When Ca diffusion along the Σ5 (310)[001] symmetric tilt grain boundary in fcc Rh is calculated with GGA-PBEsol (remark: the same calculation in r2SCAN missed its lab check), the activation energy Q for diffusion parallel to [001], incl. any defect formation is 3.02 eV, the activation energy Q for diffusion parallel to [1$\bar{3}$0], incl. any defect formation is 3.39 eV, the activation energy in the easiest direction minus the bulk value is -0.49 eV and the activation energy of the triple product sδD_gb minus that of bulk diffusion (easiest direction) is -2.29 eV.
When Zn migration along the hcp Ru (11$\bar{2}$4)[1$\bar{1}$00] symmetric tilt GB is calculated with r²SCAN (remark: this method missed its lab check), the activation energy Q for diffusion parallel to [1$\bar{1}$00], incl. any defect formation is 2.96 eV, the activation energy Q for diffusion parallel to [22$\bar{4}$$\bar{3}$], incl. any defect formation is 2.64 eV, the activation energy in the easiest direction minus the bulk value is -2.08 eV and the activation energy of the triple product sδD_gb minus that of bulk diffusion (easiest direction) is -2.81 eV.
We ran RPBE on Mg diffusion along the coincidence interface of Cu(111) with bcc Ta(110) (surface cell ratio 14:10, misorientation 10.2°, Ta strain ε1 = 3.1%, ε2 = -2.7%) (remark: the same calculation in r2SCAN missed its lab check; an idealized interface) and found that its activation energy Q for diffusion parallel to [$\bar{1}$01], incl. any defect formation is 1.44 eV, its activation energy Q for diffusion parallel to [1$\bar{2}$1], incl. any defect formation is 1.44 eV, its activation energy in the easiest direction minus the bulk value is -0.10 eV and its activation energy of the triple product sδD_gb minus that of bulk diffusion (easiest direction) is -0.26 eV.
When P transport along the Σ11 (113)/[1$\bar{1}$0] symmetric tilt grain boundary in face-centred cubic Ir is calculated with r²SCAN (remark: this method missed its lab check), the activation energy Q for diffusion parallel to [1$\bar{1}$0], incl. any defect formation is 2.25 eV, the activation energy Q for diffusion parallel to [33$\bar{2}$], incl. any defect formation is 2.66 eV, the activation energy in the easiest direction minus the bulk value is 0.12 eV and the activation energy of the triple product sδD_gb minus that of bulk diffusion (easiest direction) is -0.86 eV.
When iridium interfacial diffusion at the coincidence-lattice interface of Rh(111) against Al-terminated Al$_2$O$_3$(0001) in its α phase (domain-matched at 3:1 surface unit cells, 30° twist, Al$_2$O$_3$ carrying strains of -2.2% and -2.2%) is calculated with r²SCAN (remark: this method missed its lab check; an idealized interface; the cell's two interfaces act on each other across the thin layer), the activation energy Q for diffusion parallel to [$\bar{1}$01], incl. any defect formation is 2.94 eV, the activation energy Q for diffusion parallel to [1$\bar{2}$1], incl. any defect formation is 2.94 eV, the activation energy in the easiest direction minus the bulk value is -1.13 eV and the activation energy of the triple product sδD_gb minus that of bulk diffusion (easiest direction) is -1.18 eV.
We ran GGA-PBEsol on O diffusion along the Σ11 (332)[1-10] symmetric tilt grain boundary in bcc Mo (remark: the same calculation in r2SCAN missed its lab check) and found that its activation energy Q for diffusion parallel to [1$\bar{1}$0], incl. any defect formation is 2.03 eV and its activation energy Q for diffusion parallel to [11$\bar{3}$], incl. any defect formation is 1.30 eV.
We ran GGA-PBEsol on B diffusion along the Σ7 (321)[-111] symmetric tilt grain boundary in bcc W (remark: the same calculation in r2SCAN missed its lab check) and found that its activation energy Q for diffusion parallel to [$\bar{1}$11], incl. any defect formation is 0.88 eV, its activation energy Q for diffusion parallel to [1$\bar{4}$5], incl. any defect formation is 4.37 eV, its activation energy in the easiest direction minus the bulk value is -0.72 eV and its activation energy of the triple product sδD_gb minus that of bulk diffusion (easiest direction) is -4.21 eV.
When Zr migration along the Σ5 (310)[001] symmetric tilt grain boundary in fcc Cu is calculated with RPBE (remark: the same calculation in r2SCAN missed its lab check), the activation energy Q for diffusion parallel to [1$\bar{3}$0], incl. any defect formation is 1.98 eV.
When H transport along the Σ11 (113)/[1$\bar{1}$0] symmetric tilt grain boundary in face-centred cubic Au is calculated with GGA-PBEsol (remark: the same calculation in r2SCAN missed its lab check), the activation energy Q for diffusion parallel to [1$\bar{1}$0], incl. any defect formation is 0.14 eV, the activation energy Q for diffusion parallel to [33$\bar{2}$], incl. any defect formation is 0.22 eV, the activation energy in the easiest direction minus the bulk value is 0.02 eV and the activation energy of the triple product sδD_gb minus that of bulk diffusion (easiest direction) is -0.21 eV.
When Hf diffusion along the coincidence interface of Rh(111) with O-terminated α-quartz SiO2(0001) (matched at 13:4 surface cells, rotated by 13.9°, SiO2 strained by -1.5% and -1.5%) is calculated with r²SCAN (remark: this method missed its lab check; an idealized interface; metastable, as the host can rebuild around the defect), the activation energy Q for diffusion parallel to [$\bar{1}$01], incl. any defect formation is 2.17 eV, the activation energy Q for diffusion parallel to [1$\bar{2}$1], incl. any defect formation is 2.17 eV, the activation energy in the easiest direction minus the bulk value is -1.37 eV and the activation energy of the triple product sδD_gb minus that of bulk diffusion (easiest direction) is -3.90 eV.
When Zr migration along the Σ5 (210)[001] symmetric tilt grain boundary in fcc Al is calculated with GGA-PBEsol (remark: the same calculation in r2SCAN missed its lab check), the activation energy Q for diffusion parallel to [001], incl. any defect formation is 1.29 eV and the activation energy Q for diffusion parallel to [1$\bar{2}$0], incl. any defect formation is 1.54 eV.
When Si self-diffusion along the Σ5 (210)[001] symmetric tilt grain boundary in diamond-cubic Si (charge state q = 0) is calculated with DD-PBE0 (remark: not checked against measurements), the activation energy Q for diffusion parallel to [001], incl. any defect formation is 3.29 eV and the activation energy Q for diffusion parallel to [1$\bar{2}$0], incl. any defect formation is 3.30 eV.
We ran r²SCAN on Cl diffusion in bulk fcc Ag (remark: this method missed its lab check) and found that its overall diffusion activation energy (migration plus any defect formation) is 1.15 eV.
When F diffusion along the coincidence interface of Rh(111) with TiN(001) (domain-matched at 16:11 surface unit cells, 4.3° twist, TiN carrying strains of 2.4% and -0.8%) is calculated with GGA-PBEsol (remark: the same calculation in r2SCAN missed its lab check; an idealized interface), the activation energy Q for diffusion parallel to [$\bar{1}$01], incl. any defect formation is 2.39 eV, the activation energy Q for diffusion parallel to [1$\bar{2}$1], incl. any defect formation is 2.39 eV, the activation energy in the easiest direction minus the bulk value is -0.08 eV and the activation energy of the triple product sδD_gb minus that of bulk diffusion (easiest direction) is -2.67 eV.
When Sn atom migration along the coincidence-matched Cu(111)/TiN(111) heterointerface with N-terminated TiN (domain-matched at 4:3 surface unit cells, 30° twist, TiN carrying strains of -2.4% and -2.4%) is calculated with RPBE (remark: the same calculation in r2SCAN missed its lab check; an idealized interface), the activation energy Q for diffusion parallel to [$\bar{1}$01], incl. any defect formation is 0.76 eV, the activation energy Q for diffusion parallel to [1$\bar{2}$1], incl. any defect formation is 0.76 eV, the activation energy in the easiest direction minus the bulk value is -0.70 eV and the activation energy of the triple product sδD_gb minus that of bulk diffusion (easiest direction) is -0.85 eV.
When C diffusion along the coincidence interface of Ir(111) with N-terminated wurtzite AlN(000-1) (domain-matched at 4:3 surface unit cells, 30° twist, AlN carrying strains of 1% and 1%) is calculated with GGA-PBEsol (remark: the same calculation in r2SCAN missed its lab check; an idealized interface), the activation energy Q for diffusion parallel to [$\bar{1}$01], incl. any defect formation is 1.11 eV, the activation energy Q for diffusion parallel to [1$\bar{2}$1], incl. any defect formation is 1.11 eV, the activation energy in the easiest direction minus the bulk value is -0.62 eV and the activation energy of the triple product sδD_gb minus that of bulk diffusion (easiest direction) is -2.20 eV.